Computed values

[optB86b-vdW on r²SCAN geometries] Ru2Al3 (space group #139), gold diffusing by the vacancy mechanism, Au_Al + V_Al start, lowest-energy pair with Au on the Ru site, rich limits from the elemental phases or spontaneous vacancy formation, competing phases ignored (remark: the same calculation in r2SCAN missed its lab check; an upper bound; diffusion in real samples may be far faster): activation energy of diffusion with equilibrium vacancies, Ru-rich = 2.60 eV, activation energy of diffusion with equilibrium vacancies, Al-rich = 3.72 eV
[optB86b-vdW on r²SCAN geometries] WSi2 (tungsten silicide) (space group #139), rhodium diffusing by the vacancy mechanism, substitutional on the Si site, paired with a Si vacancy, chemical potentials limited by the elemental phases or spontaneous vacancy formation, competing compounds neglected (remark: the same calculation in r2SCAN missed its lab check; may not be converged with the cell's size; an upper bound; diffusion in real samples may be far faster): activation energy of diffusion with equilibrium vacancies, W-rich = 1.96 eV, activation energy of diffusion with equilibrium vacancies, Si-rich = 2.42 eV
[PBEsol on r²SCAN geometries] Ru (elemental ruthenium) (space group #194), beryllium diffusing by the vacancy mechanism, replacing ruthenium, with a ruthenium-site vacancy as its partner (remark: the same calculation in r2SCAN missed its lab check on differences between solutes): activation energy of diffusion with equilibrium vacancies = 4.55 eV, activation energy of diffusion at a fixed vacancy concentration = 1.51 eV
[PBEsol on r²SCAN geometries] TiSi (titanium monosilicide) (space group #62), manganese diffusing by the vacancy mechanism, Ti-site substitution plus Ti vacancy, b < c < a cell convention, element-rich limits at the elemental phases or spontaneous vacancy onset, ignoring other compounds (remark: the same calculation in r2SCAN missed its lab check; diffusion in real samples may be far faster): activation energy of diffusion with equilibrium vacancies, Ti-rich = 6.38 eV, activation energy of diffusion with equilibrium vacancies, Si-rich = 4.67 eV
[r2SCAN] Pd2Si (space group P-62m), Zn migration by the vacancy mechanism, on Pd's site, paired with a vacancy of Pd, rich limits set by the pure elements or spontaneous vacancies, ignoring other compounds (remark: this method missed its lab check; diffusion in real samples may be far faster): activation energy of diffusion with equilibrium vacancies, Pd-rich = 2.58 eV, activation energy of diffusion with equilibrium vacancies, Si-rich = 1.54 eV
[optB86b-vdW on r²SCAN geometries] NbN (niobium(III) nitride) (space group #187), chromium diffusing by the vacancy mechanism, substitutional on the Nb site, paired with a Nb vacancy, chemical potentials limited by the elemental phases or spontaneous vacancy formation, competing compounds neglected (remark: the same calculation in r2SCAN missed its lab check; diffusion in real samples may be far faster): activation energy of diffusion with equilibrium vacancies, Nb-rich = 6.59 eV, activation energy of diffusion with equilibrium vacancies, N-rich = 3.92 eV
[RPBE on r²SCAN geometries] CoSi2 (space group Fm-3m), Hf migration by the vacancy mechanism, starting from Hf on Co's site and a vacancy of Co, whose lowest pair has Hf moved to Si's site, rich limits set by the pure elements or spontaneous vacancies, ignoring other compounds (remark: the same calculation in r2SCAN missed its lab check; a structure wasn't relaxed in its final electronic state; an upper bound; diffusion in real samples may be far faster): activation energy of diffusion with equilibrium vacancies, Co-rich = 3.58 eV, activation energy of diffusion with equilibrium vacancies, Si-rich = 2.34 eV
[optB86b-vdW on r²SCAN geometries] OsAl (space group #221), lithium diffusing by the vacancy mechanism, substitutional on the Al site, paired with an Al vacancy, chemical potentials limited by the elemental phases or spontaneous vacancy formation, competing compounds neglected (remark: the same calculation in r2SCAN missed its lab check; a lower, disordered structure isn't counted; a lower path may be missing; diffusion in real samples may be far faster): activation energy of diffusion with equilibrium vacancies, Os-rich = 5.15 eV, activation energy of diffusion with equilibrium vacancies, Al-rich = 5.88 eV